Calculated properties

Calculations on a Ru₃TiP₂(010) slab (Pmc2₁) (20.4 Å film) with LDA yield a work function of 3.91 eV.

With HSE06, we obtain for a MoWTaSi₆(110) slab (I4mm) (4.5 Å film) a work function of 4.50 eV.

With BLYP, we obtain for the (100) surface of AgAuCuSn (P21/m) (10.2 Å film) a work function of 4.05 eV.

With r2SCAN+D3(BJ), we obtain for an YB₂C₂(101) slab (I4/mcm) (6.4 Å film) a work function of 3.03 eV.

With GGA-PBEsol, we obtain for the (010) surface of Y2Rh2Zn (Immm) (8.7 Å film) a work function of 3.58 eV.

Calculations on a GaPdSc(112̄0) slab (P6̄m2) (8.7 Å film) with r2SCAN+SOC yield a work function of 4.29 eV.

Calculations on the (010) surface of Mo2C (Pnnm) (10.4 Å film) with HSE06 yield a work function of 3.66 eV. When Mo2C (phase not stated) is measured, the work function is 4.74 eV.

With HSE06, we obtain for a nanosheet of V₂PtS₆ (remark: doubtful) a work function of 5.60 eV.

Calculations on a Ga₃CrTi₄(100) slab (I4/mmm) (10.7 Å film) with SOGGA yield a work function of 4.43 eV.

With r²SCAN, we obtain for the (11-20) surface of Nb3MoAl2C2 (P3m1) (6.1 Å film) a work function of 3.56 eV.

With HSE06, we obtain for a MnCoS₃(100) slab (P2₁/m) (11.3 Å film) (remark: doubtful) a work function of 5.79 eV.

Calculations on the (10-10) surface of MgScAu2 (P63/mmc) (11.8 Å film) with r²SCAN yield a work function of 3.92 eV.

With GGA-PBEsol, we obtain for the (11-20) surface of La3GeS2 (P-3m1) (10.6 Å film) a work function of 2.97 eV.

With GGA-PBEsol, we obtain for the (111) surface of Ir6Al2B (Fm-3m) (9.1 Å film) a work function of 5.48 eV.

With rVV10, we obtain for the (100) surface of BaMgPt2Al (I-4m2) (6.4 Å film) a work function of 3.71 eV.

With r²SCAN, we obtain for a thin (100)-oriented layer of Ni₂MgSi₂ (about 11 Å thick (on the ordered crystal's own axes), with In for the outermost Mg) a work function of 4.76 eV.

Calculations on a Sn₇Y₃(010) slab (Cmmm) (13.1 Å film) with r²SCAN yield a work function of 4.03 eV.

Calculations on a RhScGe(010) slab (Pnma) (4.1 Å film) with r²SCAN yield a work function of 4.10 eV.

With r²SCAN, we obtain for the (100) surface of Zr2Co2Au (P4/mbm) (10.4 Å film) a work function of 3.61 eV.

With LDA, we obtain for a Pt₂Co(101̄0) slab (P6̄2m) (18.9 Å film) a work function of 5.49 eV.

Calculations on a Ga₃Co₇(010) slab (C2/m) (6.0 Å film) with HSE06 (remark: doubtful: the cells may be in different spin or electronic states, so their differences needn't come from the stated change) yield a work function of 4.53 eV.

Calculations on an Ag₄ScY(101) slab (P4/mmm) (10.0 Å film) with optB86b-vdW yield a work function of 4.38 eV.

With rev-vdW-DF2, we obtain for a Cu₂Ag(110) slab (I4/mmm) (9.6 Å film) a work function of 4.67 eV.

With HSE06, we obtain for a WGe₂(101) slab (I4/mmm) (6.1 Å film) a work function of 4.87 eV.

Calculations on a GaCo₂Y₂(100) slab (Cmmm) (3.7 Å film) with r²SCAN (remark: doubtful) yield a work function of 3.12 eV.

Calculations on the (101) surface of Sc2Cu2Bi (P4/mbm) (10.0 Å film) with LDA yield a work function of 3.15 eV.

With GGA-PBEsol, we obtain for a Pd₃Rb₂S₄(010) slab (Fddd) (10.7 Å film) a work function of 4.21 eV.

With GGA-PBEsol, we obtain for a PdHfSi(010) slab (P2₁/m) (5.8 Å film) a work function of 4.43 eV.

With GGA-PBEsol, we obtain for a PtCo₂Te₆(112̄0) slab (P3̄1m) (6.7 Å film) a work function of 4.89 eV.

With r2SCAN+D3(BJ), we obtain for a nanosheet of VMoS₃Se (Cm) (1 layer) (remark: doubtful) a work function of 6.05 eV.

With vdW-DF2, we obtain for the (110) surface of La3Ag2Zn (P4/mmm) (5.3 Å film) a work function of 3.21 eV.

Calculations on an Au₂ScY₂(101) slab (P4/mbm) (11.8 Å film) with BLYP yield a work function of 2.32 eV.